Simulation summary

Mg4GaGe3 in Pmm2 | r²SCAN | R at λ = 450 nm 58 % | R at λ = 550 nm 48 % | R at λ = 633 nm 48 % | R at λ = 650 nm 47 %
Zr₂PdAs₂ in P6₃/mmc | r²SCAN | R at λ = 450 nm 45 % | R at λ = 550 nm 51 % | R at λ = 633 nm 52 % | R at λ = 650 nm 52 %
NbZnGa₂ in P4/mmm | r²SCAN | R at λ = 450 nm 43 % | R at λ = 550 nm 46 % | R at λ = 633 nm 49 % | R at λ = 650 nm 49 %
CaYMgZn in P4mm | r²SCAN | R at λ = 450 nm 50 % | R at λ = 550 nm 51 % | R at λ = 633 nm 54 % | R at λ = 650 nm 55 %
Sc3Ru2Ir in P-3m1 | r²SCAN | R at λ = 450 nm 39 % | R at λ = 550 nm 44 % | R at λ = 633 nm 40 % | R at λ = 650 nm 39 %
FeCoPd₄ in P4/mmm | r²SCAN | R at λ = 450 nm 61 % | R at λ = 550 nm 66 % | R at λ = 633 nm 67 % | R at λ = 650 nm 67 %
TaNb₁₄Sn in P4/mmm | r²SCAN | R at λ = 450 nm 53 % | R at λ = 550 nm 54 % | R at λ = 633 nm 64 % | R at λ = 650 nm 65 %
TiV₂C in Cmcm | r²SCAN | R at λ = 450 nm 52 % | R at λ = 550 nm 50 % | R at λ = 633 nm 51 % | R at λ = 650 nm 51 %
Hf₂Ni₉Ge in P4/mmm | r²SCAN | R at λ = 450 nm 55 % | R at λ = 550 nm 60 % | R at λ = 633 nm 64 % | R at λ = 650 nm 65 %
CaPt4Bi12 in Im-3 | r2SCAN+rVV10 | R at λ = 450 nm 59 % | R at λ = 550 nm 61 % | R at λ = 633 nm 63 % | R at λ = 650 nm 63 %
MgNiRhAl in F-43m | r²SCAN | R at λ = 450 nm 49 % | R at λ = 550 nm 53 % | R at λ = 633 nm 56 % | R at λ = 650 nm 57 %
MgTa6C3S6 in C2/m | r²SCAN | R at λ = 450 nm 36 % | R at λ = 550 nm 28 % | R at λ = 633 nm 25 % | R at λ = 650 nm 25 %